DFT results

At the GGA-PBEsol level, LaAuCdCu (space group F-43m) (at 2 GPa) shows a mean density of states in a window of roughly ±0.2 eV centred on EF of 0.865 states/eV per atom and a mean Fermi velocity ⟨vF⟩ of 4.609 10⁵ m/s.
At the WC level, HfSnO4 (space group No. 115) shows a calculated energy gap of 1.69 eV.